DFT results

According to PBE+rVV10L, a sheet of silicon(IV) selenide (SiSe2) has an IP of 5.68 eV.
According to r²SCAN, a sheet of germanium(II) telluride (GeTe) has an IP of 4.05 eV.